DFT results

Q: What does PBEsol give for TiSr2O3F2 (No. 129)?
A: The directional harmonic mean hole mass ⟨1/mh*⟩⁻¹ is 1.463 m_0, the G_VRH is 41.74 GPa, the aggregate Young's modulus Y (VRH) is 109.6 GPa, the single-crystal elastic constant C11 is 174.4 GPa and the single-crystal elastic constant C12 is 69.74 GPa.

Task: estimate the mBEEF result for a substitutional germanium impurity at the vanadium site (Ge_V) in B2 RuV (No. 221) (6.25% Ge doping).
Answer: spin polarization around the Fermi energy 60.55 %, cell spin magnetic moment 12.68 Bohr magnetons and maximum spin magnetic moment on a single atom 1.158 Bohr magnetons

Q: What does PBEsol give for HgAgCuSiS4 (No. 82)?
A: The directional harmonic mean hole mass ⟨1/mh*⟩⁻¹ is 0.293 m_0, the G_VRH is 22.84 GPa, the aggregate Young's modulus Y (VRH) is 62.31 GPa, the highest Gamma-point phonon wavenumber of the calculated cell is 491.2 1/cm, the Ag2HgSiS4–Cu2HgSiS4 mixing energy (I-42m endmembers as reference) is 0.598 meV atom⁻¹ and the polycrystalline Poisson's ratio ν (Hill average) is 0.364.

Task: estimate the PET-OMAD-S (machine-learned potential) result for Ti substituting for Ta (3-fold site) in Ta3AlC2 (P63/mmc) (1 in 24).
Answer: substitution energy -0.62 eV